Hf2InPd (space group P4/mmm) | PBEsol | Debye characteristic temperature from elastic data: 244.9 K